HP-Bi2O3 (P31c) | r²SCAN | lowest zone-centre optic mode frequency (negative when imaginary): 17.56 cm^-1 | average high-frequency dielectric constant: 6.383 | zero-frequency electronic refractive index (directional average): 2.526 | signed birefringence (n_ε − n_ω): 0.038; vs observed: Bi2O3 (P21/c): refractive index = 2.45 (at 589 nm)